An O atom (bonded to 3 In; 2.97 Å from the defect) at an O vacancy (charge 0; the missing O was bonded to 3 In; nearest metals In at 1.7 Å, In at 1.8 Å, In at 2.1 Å, In at 3.5 Å and In at 3.8 Å) in amorphous In-Zn oxide (In:Zn = 5:1) was studied in r2SCAN (remark: such values missed their lab check; a learned potential made the glass; it may ionize in a larger cell), where its ¹⁷O quadrupolar coupling constant C_Q equals 5.49 MHz and its asymmetry parameter η of the electric field gradient tensor equals 0.47.